Relaxed structures from a DFT study of SiH2(NEt2)2 adsorbed on bare hexagonal La2O3(0001)

They can include metastable forms and reference structures, such as a clean host or a free molecule. Learned potentials proposed many of the starting structures, and made any amorphous part.

A slab (8 C, 22 H, 48 La, 2 N, 72 O and 1 Si atoms), relaxed in r2SCAN+rVV10 with the first 60 atoms held:
153
Lattice="13.6092 0 0 -6.8046 11.7859 0 0 0 34" pbc="T T F"
O 4.538 0 5
O 11.342 0 5
O 1.135 1.964 5
O 7.94 1.964 5
O -2.267 3.928 5
O 4.538 3.928 5
O 1.135 5.893 5
O 7.94 5.893 5
O -2.267 7.857 5
O 4.538 7.857 5
O -5.669 9.821 5
O 1.135 9.821 5
La 2.269 0 5.603
La 9.074 0 5.603
La -1.133 1.965 5.603
La 5.672 1.965 5.603
La 2.269 3.929 5.603
La 9.074 3.929 5.603
La -1.133 5.893 5.603
La 5.672 5.893 5.603
La -4.535 7.858 5.603
La 2.269 7.858 5.603
La -1.133 9.822 5.603
La 5.672 9.822 5.603
O 0.002 -0.001 7.106
O 6.807 -0.001 7.106
O 3.404 1.963 7.106
O 10.209 1.963 7.106
O 0.002 3.927 7.106
O 6.806 3.927 7.106
O -3.401 5.892 7.106
O 3.404 5.892 7.106
O 0.002 7.856 7.106
O 6.806 7.856 7.106
O -3.401 9.82 7.106
O 3.404 9.82 7.106
La 4.542 0 8.585
La 11.347 0 8.585
La 1.14 1.965 8.585
La 7.944 1.965 8.585
La -2.263 3.929 8.585
La 4.542 3.929 8.585
La 1.14 5.893 8.585
La 7.944 5.893 8.585
La -2.263 7.858 8.585
La 4.542 7.858 8.585
La -5.665 9.822 8.585
La 1.14 9.822 8.585
O 2.273 0 9.241
O 9.078 0 9.241
O -1.129 1.965 9.241
O 5.676 1.965 9.241
O 2.273 3.929 9.241
O 9.078 3.929 9.241
O -1.129 5.893 9.241
O 5.676 5.893 9.241
O -4.531 7.858 9.241
O 2.273 7.858 9.241
O -1.129 9.822 9.241
O 5.676 9.822 9.241
O 4.548 0 11.019
O 11.357 0.003 11.014
O 1.151 1.973 11.004
O 7.942 1.959 11.019
O -2.252 3.938 11.035
O 4.543 3.926 11.021
O 7.931 5.887 11.004
O -2.27 7.85 11.014
O 1.137 9.826 11.023
O 7.93 9.817 11.035
O 1.143 5.901 11.06
O 4.533 7.858 11.06
La 2.275 0.003 11.668
La 9.091 0.001 11.675
La -1.113 1.962 11.671
La 5.674 1.968 11.682
La 2.282 3.921 11.687
La 9.075 3.929 11.669
La -1.132 5.907 11.695
La 5.678 5.882 11.687
La 9.073 7.843 11.671
La 2.26 7.881 11.727
La -1.136 9.811 11.675
La 5.666 9.831 11.696
O 0.039 0.058 13.128
O 10.145 5.893 13.127
O -0.059 7.92 13.139
O 3.386 9.908 13.139
O 6.808 0.005 13.209
O 3.421 1.925 13.152
O 10.229 1.973 13.16
O 0.039 3.887 13.186
O 6.837 3.898 13.152
O 3.439 5.84 13.225
O 6.829 7.808 13.187
O -3.412 9.812 13.16
La 11.325 3.864 14.634
La -5.598 9.808 14.634
La 4.512 0.052 14.672
La 1.104 1.898 14.66
La 7.915 2.017 14.672
La 4.522 3.963 14.716
La 1.104 5.74 14.697
La 8.02 5.891 14.66
La 4.692 7.812 14.697
La -2.237 7.875 14.659
La 1.046 9.985 14.685
La 4.513 11.772 14.66
O -1.168 5.844 15.135
O 5.739 9.831 15.137
O 2.224 7.944 15.159
O 9.062 0.069 15.299
O 12.455 1.931 15.299
O 5.658 1.996 15.305
O 2.248 3.827 15.268
O 9.098 3.918 15.309
O 5.776 5.864 15.269
O -4.489 7.862 15.299
O -1.18 9.871 15.298
O -4.531 11.764 15.308
H 3.15 6.334 16.512
Si 2.368 7.692 16.828
H 0.053 4.096 17.139
H 6.64 7.901 17.142
H 1.6 9.026 17.131
H -0.368 8.18 17.176
H 3.319 10.304 17.182
N 1.036 6.669 17.448
N 3.922 8.33 17.449
H -1.053 6.623 17.616
H 5.009 10.115 17.622
H 2.277 5.057 17.846
H 4.695 6.448 17.842
C -0.227 7.311 17.829
C 3.999 9.745 17.834
C 0.269 4.385 18.171
C 1.342 5.465 18.235
C 4.81 7.46 18.235
C 6.282 7.848 18.174
H -0.669 4.699 18.633
H 6.48 8.813 18.644
H 0.614 3.492 18.696
H 6.882 7.097 18.692
H 1.52 5.721 19.289
H 4.498 7.431 19.288
C -0.292 7.785 19.274
C 3.621 10.034 19.28
H -1.227 8.32 19.454
H 0.534 8.465 19.49
H 2.619 9.658 19.494
H 3.626 11.111 19.463
H -0.245 6.955 19.981
H 4.316 9.576 19.985

A slab (8 C, 22 H, 48 La, 2 N, 72 O and 1 Si atoms), relaxed in r2SCAN+rVV10 with the first 60 atoms held:
153
Lattice="13.6092 0 0 -6.8046 11.7859 0 0 0 34" pbc="T T F"
O 4.538 0 5
O 11.342 0 5
O 1.135 1.964 5
O 7.94 1.964 5
O -2.267 3.928 5
O 4.538 3.928 5
O 1.135 5.893 5
O 7.94 5.893 5
O -2.267 7.857 5
O 4.538 7.857 5
O -5.669 9.821 5
O 1.135 9.821 5
La 2.269 0 5.603
La 9.074 0 5.603
La -1.133 1.965 5.603
La 5.672 1.965 5.603
La 2.269 3.929 5.603
La 9.074 3.929 5.603
La -1.133 5.893 5.603
La 5.672 5.893 5.603
La -4.535 7.858 5.603
La 2.269 7.858 5.603
La -1.133 9.822 5.603
La 5.672 9.822 5.603
O 0.002 -0.001 7.106
O 6.807 -0.001 7.106
O 3.404 1.963 7.106
O 10.209 1.963 7.106
O 0.002 3.927 7.106
O 6.806 3.927 7.106
O -3.401 5.892 7.106
O 3.404 5.892 7.106
O 0.002 7.856 7.106
O 6.806 7.856 7.106
O -3.401 9.82 7.106
O 3.404 9.82 7.106
La 4.542 0 8.585
La 11.347 0 8.585
La 1.14 1.965 8.585
La 7.944 1.965 8.585
La -2.263 3.929 8.585
La 4.542 3.929 8.585
La 1.14 5.893 8.585
La 7.944 5.893 8.585
La -2.263 7.858 8.585
La 4.542 7.858 8.585
La -5.665 9.822 8.585
La 1.14 9.822 8.585
O 2.273 0 9.241
O 9.078 0 9.241
O -1.129 1.965 9.241
O 5.676 1.965 9.241
O 2.273 3.929 9.241
O 9.078 3.929 9.241
O -1.129 5.893 9.241
O 5.676 5.893 9.241
O -4.531 7.858 9.241
O 2.273 7.858 9.241
O -1.129 9.822 9.241
O 5.676 9.822 9.241
O 1.14 1.968 11.013
O 7.956 1.958 10.998
O -2.254 3.93 11.025
O 4.551 3.934 11.028
O 1.132 5.885 11.016
O 7.926 5.898 11.029
O -2.266 7.864 11.018
O 1.14 9.819 11.045
O 7.93 9.83 11.003
O -2.25 11.779 11.04
O 4.545 11.781 11.031
O 4.536 7.857 11.065
La 2.271 0 11.668
La 9.08 0.009 11.682
La -1.126 1.959 11.681
La 5.695 1.971 11.67
La 2.277 3.928 11.675
La 9.078 3.928 11.668
La -1.134 5.906 11.681
La 5.673 5.89 11.7
La 2.249 7.836 11.72
La -4.535 7.87 11.672
La -1.125 9.808 11.697
La 5.686 9.827 11.689
O 6.854 3.861 13.119
O -0.032 7.808 13.125
O -3.463 9.819 13.134
O 0.038 0.034 13.15
O 6.866 0.041 13.179
O 3.42 1.959 13.164
O 10.227 2.001 13.155
O 0.025 3.904 13.199
O 3.343 5.836 13.167
O 10.177 5.907 13.151
O 6.847 7.909 13.173
O 3.381 9.854 13.243
La 4.52 0.062 14.627
La 8.017 5.912 14.632
La 1.113 1.914 14.675
La 7.91 2.031 14.662
La 4.51 3.934 14.651
La 11.315 3.87 14.66
La 1.064 5.735 14.691
La -2.234 7.85 14.668
La 4.658 7.894 14.699
La -5.595 9.82 14.657
La 1.13 9.975 14.697
La 4.522 11.76 14.708
O 5.734 5.882 15.093
O -1.146 9.876 15.119
O -1.177 5.836 15.246
O 2.182 7.781 15.244
O 5.76 9.845 15.238
O 2.297 0.005 15.305
O 9.06 0.108 15.276
O 12.462 1.932 15.306
O 5.648 1.996 15.291
O 2.263 3.857 15.31
O 9.081 3.952 15.307
O -4.484 7.856 15.304
H 3.11 9.406 16.526
Si 2.384 8.03 16.915
H 3.389 5.42 17.137
H 6.702 7.856 17.118
H -0.102 11.322 17.125
H 1.622 6.695 17.216
H -1.009 7.3 17.185
N 3.994 7.393 17.403
H -1.524 8.975 17.544
H 5.08 5.605 17.578
H 2.28 10.751 17.713
C 4.072 5.978 17.788
N 1.202 8.973 17.832
H 4.742 9.28 17.821
C -1.139 8.048 17.975
C 6.34 7.892 18.15
C 4.865 8.266 18.206
C 0.251 11.273 18.159
C 1.451 10.342 18.293
H 7.327 0.499 18.471
H 6.543 6.922 18.608
H -1.873 7.649 18.681
C 0.2 8.286 18.663
H 6.933 8.639 18.681
H -0.592 10.948 18.773
H 0.594 7.319 18.989
C 3.691 5.687 19.234
H 4.543 8.284 19.257
H 1.77 10.33 19.347
H 3.685 4.61 19.413
H 2.692 6.074 19.452
H 0.044 8.879 19.57
H 4.392 6.135 19.94

A slab (8 C, 22 H, 48 La, 2 N, 72 O and 1 Si atoms), relaxed in r2SCAN+rVV10 with the first 60 atoms held:
153
Lattice="13.6092 0 0 -6.8046 11.7859 0 0 0 34" pbc="T T F"
O 4.538 0 5
O 11.342 0 5
O 1.135 1.964 5
O 7.94 1.964 5
O -2.267 3.928 5
O 4.538 3.928 5
O 1.135 5.893 5
O 7.94 5.893 5
O -2.267 7.857 5
O 4.538 7.857 5
O -5.669 9.821 5
O 1.135 9.821 5
La 2.269 0 5.603
La 9.074 0 5.603
La -1.133 1.965 5.603
La 5.672 1.965 5.603
La 2.269 3.929 5.603
La 9.074 3.929 5.603
La -1.133 5.893 5.603
La 5.672 5.893 5.603
La -4.535 7.858 5.603
La 2.269 7.858 5.603
La -1.133 9.822 5.603
La 5.672 9.822 5.603
O 0.002 -0.001 7.106
O 6.807 -0.001 7.106
O 3.404 1.963 7.106
O 10.209 1.963 7.106
O 0.002 3.927 7.106
O 6.806 3.927 7.106
O -3.401 5.892 7.106
O 3.404 5.892 7.106
O 0.002 7.856 7.106
O 6.806 7.856 7.106
O -3.401 9.82 7.106
O 3.404 9.82 7.106
La 4.542 0 8.585
La 11.347 0 8.585
La 1.14 1.965 8.585
La 7.944 1.965 8.585
La -2.263 3.929 8.585
La 4.542 3.929 8.585
La 1.14 5.893 8.585
La 7.944 5.893 8.585
La -2.263 7.858 8.585
La 4.542 7.858 8.585
La -5.665 9.822 8.585
La 1.14 9.822 8.585
O 2.273 0 9.241
O 9.078 0 9.241
O -1.129 1.965 9.241
O 5.676 1.965 9.241
O 2.273 3.929 9.241
O 9.078 3.929 9.241
O -1.129 5.893 9.241
O 5.676 5.893 9.241
O -4.531 7.858 9.241
O 2.273 7.858 9.241
O -1.129 9.822 9.241
O 5.676 9.822 9.241
O 11.356 0.003 11.015
O 1.15 1.978 11.011
O 7.943 1.962 11.018
O -2.259 3.935 11.028
O 4.541 3.927 11.023
O 1.147 5.898 11.046
O 7.935 5.887 11.009
O -2.268 7.854 11.014
O 1.133 9.819 11.036
O 7.93 9.816 11.031
O -2.252 11.778 11.018
O 4.536 7.863 11.055
La 2.276 0.003 11.667
La 9.089 0.002 11.675
La -1.118 1.965 11.669
La 5.673 1.966 11.68
La 2.281 3.928 11.691
La 9.075 3.929 11.669
La -1.128 5.902 11.691
La 5.677 5.885 11.686
La 9.076 7.846 11.672
La 2.266 7.868 11.726
La -1.139 9.808 11.679
La 5.669 9.834 11.694
O 0.04 0.061 13.124
O 3.431 1.91 13.141
O 10.166 5.899 13.142
O 3.387 9.903 13.149
O 6.817 0.018 13.201
O 10.228 1.969 13.157
O 0.011 3.917 13.179
O 6.825 3.906 13.156
O 3.442 5.857 13.205
O 6.833 7.81 13.189
O -0.056 7.862 13.157
O -3.425 9.81 13.153
La 1.103 1.895 14.645
La 11.323 3.869 14.638
La -5.593 9.808 14.636
La 4.514 0.055 14.665
La 7.912 2.014 14.67
La 4.529 3.964 14.701
La 1.081 5.759 14.718
La 8.008 5.895 14.662
La 4.687 7.831 14.698
La -2.234 7.859 14.673
La 1.064 9.982 14.671
La 4.516 11.779 14.658
O 5.743 9.841 15.136
O 2.251 3.827 15.218
O -1.173 5.829 15.204
O 2.242 7.934 15.165
O 9.063 0.069 15.295
O 12.461 1.934 15.296
O 5.657 1.998 15.303
O 9.088 3.923 15.299
O 5.756 5.873 15.276
O -4.489 7.859 15.304
O -1.172 9.871 15.257
O -4.53 11.769 15.305
H 2.995 6.298 16.635
Si 2.313 7.718 16.851
H 6.616 7.904 17.113
H 1.611 9.103 17.089
H -0.407 8.448 17.198
H 3.337 10.311 17.167
H 1.465 4.812 17.358
N 3.9 8.324 17.44
N 0.893 6.845 17.474
H -1.189 6.897 17.511
H 5.015 10.09 17.636
H 4.674 6.44 17.827
C -0.35 7.542 17.808
C 3.996 9.738 17.828
C 0.989 5.503 18.066
C 6.266 7.836 18.147
H -0.031 5.133 18.224
C 4.793 7.453 18.218
H 6.866 7.073 18.647
H 6.474 8.791 18.632
H 2.822 5.705 19.187
H 4.492 7.424 19.275
C -0.512 7.94 19.271
C 3.596 10.026 19.269
C 1.782 5.427 19.367
H -1.421 8.533 19.398
H 2.584 9.664 19.46
H 3.614 11.101 19.459
H 0.338 8.542 19.601
H 1.771 4.409 19.764
H -0.591 7.069 19.923
H 4.27 9.552 19.984
H 1.381 6.098 20.127

A slab (8 C, 22 H, 48 La, 2 N, 72 O and 1 Si atoms), relaxed in r2SCAN+rVV10 with the first 60 atoms held:
153
Lattice="13.6092 0 0 -6.8046 11.7859 0 0 0 34" pbc="T T F"
O 4.538 0 5
O 11.342 0 5
O 1.135 1.964 5
O 7.94 1.964 5
O -2.267 3.928 5
O 4.538 3.928 5
O 1.135 5.893 5
O 7.94 5.893 5
O -2.267 7.857 5
O 4.538 7.857 5
O -5.669 9.821 5
O 1.135 9.821 5
La 2.269 0 5.603
La 9.074 0 5.603
La -1.133 1.965 5.603
La 5.672 1.965 5.603
La 2.269 3.929 5.603
La 9.074 3.929 5.603
La -1.133 5.893 5.603
La 5.672 5.893 5.603
La -4.535 7.858 5.603
La 2.269 7.858 5.603
La -1.133 9.822 5.603
La 5.672 9.822 5.603
O 0.002 -0.001 7.106
O 6.807 -0.001 7.106
O 3.404 1.963 7.106
O 10.209 1.963 7.106
O 0.002 3.927 7.106
O 6.806 3.927 7.106
O -3.401 5.892 7.106
O 3.404 5.892 7.106
O 0.002 7.856 7.106
O 6.806 7.856 7.106
O -3.401 9.82 7.106
O 3.404 9.82 7.106
La 4.542 0 8.585
La 11.347 0 8.585
La 1.14 1.965 8.585
La 7.944 1.965 8.585
La -2.263 3.929 8.585
La 4.542 3.929 8.585
La 1.14 5.893 8.585
La 7.944 5.893 8.585
La -2.263 7.858 8.585
La 4.542 7.858 8.585
La -5.665 9.822 8.585
La 1.14 9.822 8.585
O 2.273 0 9.241
O 9.078 0 9.241
O -1.129 1.965 9.241
O 5.676 1.965 9.241
O 2.273 3.929 9.241
O 9.078 3.929 9.241
O -1.129 5.893 9.241
O 5.676 5.893 9.241
O -4.531 7.858 9.241
O 2.273 7.858 9.241
O -1.129 9.822 9.241
O 5.676 9.822 9.241
O 11.344 0.011 11.014
O 1.142 1.979 11.035
O 7.946 1.95 11.034
O -2.262 3.943 11.004
O 4.538 3.919 11.014
O 7.94 5.898 11.019
O -2.266 7.858 11.022
O 4.546 7.858 11.023
O 7.94 9.817 11.02
O -2.262 11.772 11.004
O 1.144 5.9 11.06
O 1.144 9.815 11.06
La -1.139 1.977 11.671
La 5.665 1.953 11.671
La 2.286 3.933 11.696
La 9.08 3.932 11.669
La -1.14 5.896 11.686
La 5.669 5.882 11.675
La -4.527 7.858 11.682
La 2.3 7.858 11.727
La -1.14 9.819 11.687
La 5.67 9.834 11.676
La -4.529 11.783 11.669
La 2.287 11.782 11.695
O 3.442 1.906 13.128
O 10.245 2.021 13.128
O 3.493 5.87 13.138
O 3.492 9.848 13.139
O 0.005 0.019 13.16
O -0.049 3.937 13.186
O 6.809 3.91 13.16
O 10.171 5.885 13.152
O -0.055 7.857 13.226
O 6.814 7.858 13.208
O -3.438 9.831 13.152
O -0.048 11.779 13.187
La 1.093 1.914 14.634
La 7.898 2.015 14.635
La 4.502 0.065 14.661
La 11.307 3.865 14.66
La 4.544 3.961 14.66
La 1.023 5.787 14.697
La 8.004 5.893 14.672
La -2.225 7.858 14.717
La 4.731 7.858 14.685
La -5.606 9.823 14.672
La 1.023 9.929 14.698
La 4.543 11.755 14.66
O 9.054 0.059 15.14
O 2.249 3.871 15.135
O 2.375 7.858 15.16
O 2.254 0.012 15.309
O 12.463 1.926 15.299
O 5.659 2.004 15.3
O 9.059 3.918 15.308
O -1.205 5.821 15.269
O 5.744 5.873 15.298
O -4.496 7.858 15.304
O 5.743 9.843 15.298
O -1.205 9.894 15.269
H 0.516 7.854 16.508
Si 2.083 7.857 16.828
H 0.13 4.055 17.139
H 3.622 7.859 17.132
H 0.128 11.66 17.146
H 3.872 5.73 17.179
H 3.867 9.986 17.188
N 1.862 6.192 17.45
N 1.856 9.52 17.451
H 2.865 4.359 17.619
H 2.858 11.354 17.63
C 3.049 5.418 17.832
H -0.155 6.463 17.844
H -0.161 9.248 17.839
C 3.042 10.294 17.839
C 0.265 4.388 18.172
C 0.665 5.857 18.235
C 0.657 9.852 18.235
C 0.258 11.321 18.178
H 1.003 3.733 18.639
H 7.797 0.188 18.653
H -0.684 4.242 18.692
H -0.695 11.463 18.693
C 3.491 5.599 19.278
H 0.795 6.141 19.289
H 0.786 9.563 19.288
C 3.479 10.108 19.286
H 4.42 5.054 19.458
H 3.67 6.655 19.493
H 3.656 9.052 19.497
H 4.407 10.653 19.472
H 2.747 5.227 19.984
H 2.732 10.478 19.99

A slab (48 La and 72 O atoms), relaxed in r2SCAN+rVV10 with the first 60 atoms held:
120
Lattice="13.6092 0 0 -6.8046 11.7859 0 0 0 27" pbc="T T F"
O 4.538 0 5
O 11.342 0 5
O 1.135 1.964 5
O 7.94 1.964 5
O -2.267 3.928 5
O 4.538 3.928 5
O 1.135 5.893 5
O 7.94 5.893 5
O -2.267 7.857 5
O 4.538 7.857 5
O -5.669 9.821 5
O 1.135 9.821 5
La 2.269 0 5.603
La 9.074 0 5.603
La -1.133 1.965 5.603
La 5.672 1.965 5.603
La 2.269 3.929 5.603
La 9.074 3.929 5.603
La -1.133 5.893 5.603
La 5.672 5.893 5.603
La -4.535 7.858 5.603
La 2.269 7.858 5.603
La -1.133 9.822 5.603
La 5.672 9.822 5.603
O 0.002 -0.001 7.106
O 6.807 -0.001 7.106
O 3.404 1.963 7.106
O 10.209 1.963 7.106
O 0.002 3.927 7.106
O 6.806 3.927 7.106
O -3.401 5.892 7.106
O 3.404 5.892 7.106
O 0.002 7.856 7.106
O 6.806 7.856 7.106
O -3.401 9.82 7.106
O 3.404 9.82 7.106
La 4.542 0 8.585
La 11.347 0 8.585
La 1.14 1.965 8.585
La 7.944 1.965 8.585
La -2.263 3.929 8.585
La 4.542 3.929 8.585
La 1.14 5.893 8.585
La 7.944 5.893 8.585
La -2.263 7.858 8.585
La 4.542 7.858 8.585
La -5.665 9.822 8.585
La 1.14 9.822 8.585
O 2.273 0 9.241
O 9.078 0 9.241
O -1.129 1.965 9.241
O 5.676 1.965 9.241
O 2.273 3.929 9.241
O 9.078 3.929 9.241
O -1.129 5.893 9.241
O 5.676 5.893 9.241
O -4.531 7.858 9.241
O 2.273 7.858 9.241
O -1.129 9.822 9.241
O 5.676 9.822 9.241
O 4.541 0.001 11.024
O 11.347 0.001 11.025
O 1.14 1.965 11.025
O 7.944 1.965 11.024
O -2.263 3.929 11.025
O 4.542 3.929 11.026
O 1.14 5.893 11.025
O 7.944 5.893 11.025
O -2.263 7.858 11.025
O 4.542 7.857 11.024
O -5.666 9.822 11.025
O 1.139 9.822 11.024
La 2.273 0 11.682
La 9.078 0 11.683
La -1.129 1.965 11.683
La 5.676 1.964 11.683
La 2.273 3.929 11.683
La 9.079 3.929 11.682
La -1.128 5.894 11.682
La 5.676 5.893 11.682
La -4.532 7.858 11.683
La 2.273 7.858 11.684
La -1.128 9.822 11.684
La 5.675 9.822 11.683
O 0.006 0.001 13.163
O 6.81 0.001 13.16
O 3.408 1.964 13.164
O 10.212 1.965 13.162
O 0.006 3.929 13.162
O 6.81 3.929 13.164
O -3.397 5.893 13.163
O 3.408 5.893 13.162
O 0.005 7.858 13.16
O 6.809 7.857 13.162
O -3.397 9.822 13.162
O 3.408 9.822 13.16
La 4.541 0.001 14.666
La 11.347 0.001 14.666
La 1.14 1.964 14.666
La 7.944 1.965 14.666
La -2.263 3.929 14.666
La 4.542 3.928 14.666
La 1.14 5.893 14.666
La 7.944 5.893 14.666
La -2.263 7.857 14.666
La 4.542 7.857 14.666
La -5.666 9.822 14.666
La 1.139 9.822 14.666
O 2.273 0 15.273
O 9.078 0 15.27
O -1.129 1.965 15.271
O 5.676 1.964 15.272
O 2.274 3.929 15.271
O 9.078 3.929 15.273
O -1.128 5.894 15.271
O 5.676 5.893 15.272
O -4.532 7.858 15.271
O 2.273 7.858 15.27
O -1.129 9.822 15.27
O 5.675 9.822 15.27

The free adsorbate (8 C, 22 H, 2 N and 1 Si atoms), relaxed in r2SCAN+rVV10:
33
pbc="F F F"
Si 0.188 -0.194 -1.316
H -0.254 0.745 -2.385
H 0.821 -1.404 -1.916
C 0.907 1.366 1.941
C 1.173 1.644 0.466
N 1.422 0.436 -0.312
C 2.783 -0.076 -0.267
C 3.752 0.671 -1.178
H 0.003 0.766 2.054
H 1.736 0.819 2.395
H 0.776 2.297 2.497
H 0.309 2.165 0.039
H 2.02 2.333 0.362
H 3.148 -0.041 0.768
H 2.765 -1.131 -0.55
H 3.784 1.736 -0.94
H 3.446 0.57 -2.221
H 4.766 0.276 -1.076
C -3.162 0.929 0.241
C -2.563 0.004 -0.813
N -1.255 -0.52 -0.451
C -1.222 -1.493 0.634
C -1.829 -2.845 0.274
H -2.498 1.774 0.43
H -3.328 0.412 1.188
H -4.126 1.315 -0.095
H -3.264 -0.815 -1.02
H -2.454 0.552 -1.751
H -0.176 -1.629 0.927
H -1.726 -1.088 1.521
H -2.888 -2.759 0.031
H -1.317 -3.276 -0.589
H -1.738 -3.54 1.111
